Computed values

formula & symmetry & system & functional & remark & result \\
\hline
β-Si$_{3}$N$_{4}$ & - & $\mathrm{Si_{N}}$–$\mathrm{H_{i}}$ complex, 3-fold Si-coordinated N site, mean distance 1.73 Å, total magnetic moment 0 μB for q = +2 and 1 μB for q = +1, metastable configuration for q = +1 & DD-r²SCAN & one charge is never the lowest (negative U); the pair isn't bound at some charges & transition level above valence band (+2/+1) 3.45 eV; transition level below conduction band (+2/+1) 3.50 eV \\
extra Ni atom in fluorosilicate glass (SiOF) with 7% F & - & lowest-energy site per supercell, averaged over supercells & r2SCAN & not checked against measurements; the glass is a bond-switching model & transition level above valence band (+2/+1) 1.50 eV; transition level above valence band (+1/0) 4.17 eV; transition level above valence band (0/-1) 4.61 eV \\
zincblende GaAs & F-43m, No. 216 & $\mathrm{N_{As}}$–$\mathrm{Va_{As}}$ complex, net magnetization 1 μB (q = 0), 0 μB (q = -1), metastable geometry for q = 0 & HISS & one charge is never the lowest (negative U); this method missed its lab check & transition level above valence band (0/-1) 1.02 eV; transition level below conduction band (0/-1) 0.71 eV \\
MgZn$_{3}$Se$_{4}$ & P-43m, No. 215 & $\mathrm{C_{Se}}$, alloy with an ordered atomic arrangement & G0W0@r²SCAN + r²SCAN relaxation energies & the host's gap may be too narrow; not converged with the cell's size; not checked against measurements & transition level above valence band (-1/-2) 2.14 eV \\
clausthalite (PbSe) & - & $\mathrm{Si_{Pb}}$ & DD-RSH-CAM & spin-orbit coupling matters here, and is left out; this method missed its lab check & transition level above valence band (+2/0) 0.35 eV; transition level below conduction band (+2/0) 0.18 eV \\
zinc-blende InP & F-43m & In on P's site, in its lowest form at each charge & HSE06 & the spin is unsure & transition level above valence band (0/-1) 0.99 eV; pressure coefficient of the transition level's height above the valence band (0/-1) 3 meV/GPa; pressure coefficient of the transition level's depth below the conduction band (0/-1) 85 meV/GPa \\
alpha-AlF3 & R-3c & interstitial Mn & HSE06 & a lower state may be missing; less sure for a partly filled d or f shell; the host's gap may be too narrow; this method missed its lab check & transition level above valence band (+2/+1) 7.79 eV; transition level below conduction band (+2/+1) 2.76 eV \\
wurtzite ZnO & P63mc & Ag on Zn's site next to F on O's site, in its lowest form at each charge & HSE06 & not checked against measurements & transition level above valence band (+1/0) 0.75 eV; pressure coefficient of the transition level's height above the valence band (+1/0) -2 meV/GPa; pressure coefficient of the transition level's depth below the conduction band (+1/0) 18 meV/GPa \\
zircon-type ZrSiO$_{4}$ & - & $\mathrm{C_{Si}}$ & DD-RSH-CAM & the carriers may be the host's own; a charge may not be stable & transition level above valence band (+2/+1) 1.63 eV; transition level below conduction band (+2/+1) 6.36 eV \\
antiferroelectric PbZrO$_{3}$ & - & $\mathrm{Li_{Pb}}$, 4-fold oxygen-coordinated 4g site, mean bond distance 2.50 Å & DD-RSH-CAM & this method missed its lab check & transition level above valence band (+3/-1) 0.80 eV; transition level below conduction band (+3/-1) 3.63 eV \\
rhombohedral LaAlO$_{3}$ & - & $\mathrm{Ta_{Al}}$ & DD-RSH-CAM & spin-orbit coupling matters here, and is left out; less sure for a partly filled d or f shell; r2SCAN misplaces the host's 4f levels; the host's gap may be too wide & transition level above valence band (+2/+1) 5.35 eV; transition level below conduction band (+2/+1) 1.06 eV; transition level above valence band (+1/0) 5.83 eV; transition level below conduction band (+1/0) 0.58 eV \\
O_i in a-In-Ga-Zn-O (In:Ga:Zn = 1:1:2) & - & site hosting a peroxide anion at net defect charge 0, cation–O distances 1.89 and 1.97 Å (both Ga) for one atom, 2.10 Å (Zn) and 2.14 Å (In) for the other & r2SCAN & a learned potential made the glass; not checked against measurements, and a related check on crystals missed; one site in one model; includes a lasting rearrangement of the glass & transition level above valence band (0/-2) 0.33 eV \\
low quartz (SiO$_{2}$) & - & $\mathrm{Al_{Si}}$–$\mathrm{Ga_{Si}}$ complex, ground-state structure at each charge state q & r2SCAN & the pair may not be bound; not checked against measurements & transition level above valence band (-1/-2) 2.52 eV; pressure coefficient of the transition level's height above the valence band (-1/-2) -9 meV/GPa; pressure coefficient of the transition level's depth below the conduction band (-1/-2) 102 meV/GPa \\
diamond cubic Si & Fd-3m & S on Si's site next to a vacancy of Si, in its lowest form at each charge & HSE06 & the spin is unsure & transition level above valence band (+1/0) 0.57 eV; pressure coefficient of the transition level's height above the valence band (+1/0) -48 meV/GPa; pressure coefficient of the transition level's depth below the conduction band (+1/0) 30 meV/GPa \\
macedonite (PbTiO$_{3}$) & - & $\mathrm{Ce_{Ti}}$ & r²SCAN with HSE06 band edges & a charge may not be stable; less sure for a partly filled d or f shell; the host's gap is unsure; not checked against measurements & transition level above valence band (+2/0) 0.04 eV; transition level below conduction band (+2/0) 3.01 eV; transition level above valence band (0/-1) 2.22 eV; transition level below conduction band (0/-1) 0.84 eV \\
an extra Ga atom in amorphous ZrO2 & - & mean over cells' lowest sites & r2SCAN & not checked against measurements; a learned potential made the glass; a charge between them is left out, as it didn't stay on the guest & transition level above valence band (+3/+1) 3.07 eV \\
P on Cl's site in free-standing monolayer BiOCl & - & - & r²SCAN+rVV10 + spin-orbit coupling & the same atoms are lower as another defect; one charge is never the lowest in HSE06 (negative U); such values missed their lab check & transition level above valence band (0/-1) 1.63 eV; transition level below conduction band (0/-1) 1.21 eV; transition level relative to the vacuum level (0/-1) -6.10 eV \\
rhombohedral Bi$_{2}$Te$_{3}$ & R-3m, No. 166 & $\mathrm{Ni_{i}}$ & r²SCAN+rVV10 with HSE06 band edges & a lower state may be missing; spin-orbit coupling matters here, and is left out; less sure for a partly filled d or f shell; a charge may not be stable; this method missed its lab check & transition level above valence band (+2/+1) 0.21 eV; transition level below conduction band (+2/+1) 0.64 eV; transition level above valence band (+1/0) 0.45 eV; transition level below conduction band (+1/0) 0.40 eV \\
CuAu-ordered GaAlAs$_{2}$ & - & $\mathrm{B_{i}}$, alloy with an ordered atomic arrangement & r²SCAN with HSE06 band edges & a lower state may be missing; a charge may not be stable & transition level above valence band (+1/0) 1.13 eV; transition level below conduction band (+1/0) 0.72 eV; transition level above valence band (0/-1) 1.26 eV; transition level below conduction band (0/-1) 0.58 eV \\
an extra Ir atom in amorphous SiBCN with 8% H & - & mean over cells' lowest sites & r2SCAN & not checked against measurements; the glass is a bond-switching model; the guest binds to a flaw of the glass in some cells; an electronic state is unsure; a charge between them is left out, as it didn't stay on the guest & transition level above valence band (+1/-1) 0.98 eV \\
Au adatom on freestanding monolayer 2H-WSe$_{2}$ under 2% biaxial tensile strain & - & - & r²SCAN+rVV10 & such values missed their lab check & transition level above valence band (+1/0) 0.09 eV; transition level below conduction band (+1/0) 1.36 eV; transition level relative to the vacuum level (+1/0) -5.35 eV; transition level above valence band (0/-1) 1.43 eV; transition level below conduction band (0/-1) 0.02 eV; transition level relative to the vacuum level (0/-1) -4.00 eV \\
GaAlSb$_{2}$ & P-4m2, No. 115 & $\mathrm{Cl_{Sb}}$, alloy with an ordered atomic arrangement & DD-RSH-CAM & spin-orbit coupling matters here, and is left out; a charge may not be stable & transition level above valence band (0/-1) 1.12 eV; transition level below conduction band (0/-1) 0.04 eV \\
an extra Ir atom in amorphous Nb2O5 & - & mean over cells' lowest sites & r²SCAN+rVV10 on r²SCAN geometries & not checked against measurements; a learned potential made the glass & transition level above valence band (+3/+1) 2.00 eV \\
4H-SiC & - & $\mathrm{Mg_{Si}}$–$\mathrm{Si_{C}}$ complex, on the quasi-cubic site of C and the quasi-cubic site of Si, net spin 1 μB at charge -1 and 0 μB at charge -2 & HSE06 & the pair isn't bound at some charges & transition level above valence band (-1/-2) 2.37 eV; transition level below conduction band (-1/-2) 0.77 eV \\
alpha-Al$_{2}$O$_{3}$ & R-3c, No. 167 & $\mathrm{As_{O}}$, net spin moment: 1 μB for charge +2, 0 μB for charge +1 & HISS & one charge is never the lowest (negative U); this method missed its lab check & transition level above valence band (+2/+1) 3.60 eV; transition level below conduction band (+2/+1) 5.85 eV \\
indium adatom on free-standing single-layer 1T-PtS$_{2}$ & - & - & HSE06 & such values missed their lab check & transition level above valence band (+1/0) 1.89 eV; transition level below conduction band (+1/0) 0.80 eV; transition level relative to the vacuum level (+1/0) -5.13 eV \\
monoclinic As2Se3 & P21/c & interstitial Mn & DD-RSH-CAM & a lower state may be missing; less sure for a partly filled d or f shell; a charge may not be stable; this method missed its lab check & transition level above valence band (0/-3) 1.96 eV; transition level below conduction band (0/-3) 0.20 eV \\
rocksalt MgO & - & $\mathrm{Al_{Mg}}$–$\mathrm{N_{O}}$ complex, ground-state structure at each charge state q & HSE06 & not checked against measurements & transition level above valence band (+1/0) 1.76 eV; pressure coefficient of the transition level's height above the valence band (+1/0) -2 meV/GPa; pressure coefficient of the transition level's depth below the conduction band (+1/0) 67 meV/GPa \\
interstitial Ag atom in sp²-bonded a-BN & - & lowest-energy site per supercell, averaged over supercells & r²SCAN+rVV10 on r²SCAN geometries & not checked against measurements; the glass is a bond-switching model; the guest binds to a flaw of the glass in some cells; charge or spin leaves the guest in some cells; a charge between them is left out, as it didn't stay on the guest & transition level above valence band (+1/-1) 1.69 eV \\
Cu$_{2}$O & Pn-3m, No. 224 & $\mathrm{Mg_{Cu}}$, net magnetization 1 μB (q = 0), 0 μB (q = -1), metastable geometry for q = 0 & DD-r²SCAN & - & transition level above valence band (0/-1) 1.71 eV; transition level below conduction band (0/-1) 0.44 eV \\
InAl$_{3}$As$_{4}$ & P-43m, No. 215 & $\mathrm{H_{i}}$, alloy with an ordered atomic arrangement & HSE06 & a lower state may be missing & transition level above valence band (+1/-1) 0.99 eV; transition level below conduction band (+1/-1) 1.16 eV \\
As substitutional at the Ga site of freestanding single-layer GaSe & - & - & rev-vdW-DF2 & such values missed their lab check & transition level above valence band (+2/+1) -0.34 eV; transition level below conduction band (+2/+1) 2.20 eV; transition level relative to the vacuum level (+2/+1) -6.36 eV; transition level above valence band (+1/0) 0.39 eV; transition level below conduction band (+1/0) 1.47 eV; transition level relative to the vacuum level (+1/0) -5.63 eV \\